Simulation summary

compound & space group & case & theory & remark & result \\
\hline
W5V4 & C2/m, monoclinic & (001) slab, 6.5 Å thick & DFT (PBEsol) & - & near-Fermi-level density of states (DOS, window half-width ≈ 0.2 eV) 1.319 states/eV per atom \\
VCr2Mn & I4/mmm & - & DFT (r2SCAN) & - & near-Fermi-level density of states (DOS, window half-width ≈ 0.2 eV) 0.547 states/eV per atom \\
ZnCo2Si & Fm-3m, cubic & (110) slab, 7.9 Å thick & DFT (PBEsol) & - & near-Fermi-level density of states (DOS, window half-width ≈ 0.2 eV) 0.776 states/eV per atom \\
Al6GaAg2 & C2/m, monoclinic & (100) slab, 8.5 Å thick & DFT (r2SCAN) & - & near-Fermi-level density of states (DOS, window half-width ≈ 0.2 eV) 0.362 states/eV per atom \\
TiRb2F5 & Immm, orthorhombic & (010) slab, 9.5 Å thick & DFT (LDA) & - & near-Fermi-level density of states (DOS, window half-width ≈ 0.2 eV) 0.522 states/eV per atom; spin polarisation near the Fermi level 91.85 %; largest local magnetic moment (spin contribution) 1.092 μ_B \\
RuCrTa6 & I4/mmm, tetragonal & - & r2SCAN+rVV10 & - & near-Fermi-level density of states (DOS, window half-width ≈ 0.2 eV) 0.603 states/eV per atom \\
RuWNb2O8 & Cmmm, orthorhombic & (010) slab, 3.4 Å thick & DFT (LDA) & doubtful: a missing or small moment may come from starting with too little spin, or none & near-Fermi-level density of states (DOS, window half-width ≈ 0.2 eV) 1.038 states/eV per atom \\
AlZnMg3 & C2/m, monoclinic & - & DFT (r2SCAN) & - & near-Fermi-level density of states (DOS, window half-width ≈ 0.2 eV) 0.300 states/eV per atom \\